{"formula": "low-cristobalite SiO2(101) with 4.9 single silanol groups per square nanometre", "case": "reaction O-Ni(iPr-amd)* + H2 → O-NiH* + HiPr-amd (co-reactant's ligand exchange; following O-H* + Ni(iPr-amd)2 → O-Ni(iPr-amd)* + HiPr-amd; the grafted Ni is bonded to one O and one OH of the surface; iPr-amd = N,N'-diisopropylacetamidinato), 1.63 nm² cell", "xc": "r2SCAN+rVV10", "remark": "the reference surface isn't in its lowest form; the reference surface relaxed to a lower form; the saddle may be that of another motion; the surface has already gained unpaired spins", "difference in zero-point energy between the transition state and the adsorbed state [eV]": 0.09}
{"formula": "otherwise clean Ge(001)-2×1", "case": "reaction AlCl2* → AlCl* + Cl* (decomposition of an adsorbed fragment; the group's Cl moves to a surface Ge atom that is bonded to its site, and its Al atom bonds to a surface Ge atom that is two bonds from its site) at neighbouring atoms of two dimers in one row (Ge-AlCl2 and Ge-Cl), 2.56 nm² cell", "xc": "r2SCAN+rVV10", "remark": "the surface rearranged as it relaxed", "E_ZPE(TS) − E_ZPE(initial state) [eV]": -0.01}